Computed values

r2SCAN+rVV10 run on Pt2AgCd [R-3m], (01-12) surface finished: work function = 4.66 eV
r2SCAN run on MnRhPdIn [P21/m], (12-2) surface finished: work function = 4.59 eV
r2SCAN run on ZrNiSi2 [P4/nmm], (101) surface finished: work function = 4.83 eV
r2SCAN run on ordered NiGe0.125Si0.875 [P-1], (0 1 0) surface, without spin polarization finished: work function = 4.79 eV
r2SCAN run on KSc3Zr2S6 [P-3m1], (0001) surface finished: work function = 2.10 eV
r2SCAN run on Zr5CN4 [P6_3/mmc], (21-30) surface finished: work function = 2.77 eV
r2SCAN+rVV10 run on CuGeSbTe [R-3m], (0001) surface finished: work function = 4.33 eV
r2SCAN run on Ga3TcN4 [Pmn21], (110) surface finished: work function = 4.98 eV
r2SCAN run on discandium carbide [P-3m1], (01-13) surface finished: work function = 3.13 eV
r2SCAN run on Ti3Nb2Ru2 [R-3m], (10-17) surface finished: work function = 4.47 eV
r2SCAN+rVV10 run on Li3Ni2ZnAs3 [Amm2], (1 0 0) surface, without spin polarization finished: work function = 3.41 eV
r2SCAN+rVV10 run on OsIr2 [P-3m1], (0001) surface finished: work function = 5.32 eV
r2SCAN run on ordered Zr0.5Ti0.5N [P6_3/mmc], (10-13) surface finished: work function = 2.87 eV
r2SCAN run on CoNi [R-3m], (01-15) surface finished: work function = 4.92 eV
r2SCAN run on W2P [P2_1/m], (0 1 1) surface finished: work function = 4.25 eV
r2SCAN run on ZrTa2C [Cmmm], (0 2 1) surface finished: work function = 4.25 eV
PBEsol run on Ta15C13 [Immm], (1 3 0) surface finished: work function = 3.74 eV
PBEsol run on CaNi4B [P6/mmm], (11-22) surface, without spin polarization finished: work function = 3.86 eV
r2SCAN run on Al3Mo8N16 [P2/m], (1 0 -1) surface finished: work function = 5.47 eV
r2SCAN+rVV10 run on Sr3Ca2As3 [P6_3/mcm], (0001) surface finished: work function = 1.98 eV
r2SCAN run on ScPb2 [P6222], (20-21) surface finished: work function = 3.88 eV
r2SCAN run on Sc8C5 [C2/m], (3 1 -2) surface finished: work function = 3.05 eV
r2SCAN run on β1-Cu3Al [Fm-3m], (331) surface finished: work function = 4.61 eV
r2SCAN run on MnNi2Al3 [P-3m1], (0001) surface finished: work function = 3.84 eV